| compound | space group | method | mixing energy relative to BaSrGa6Al2 and BaSrGa6In2 in the P4mm structure [meV per atom] |
|---|---|---|---|
| Al3Ba2Ga12InSr2 | I4mm | DFT-r2SCAN | -0.782 |
| AlBaGa6InSr | Imm2 | DFT-PBEsol | 0.630 |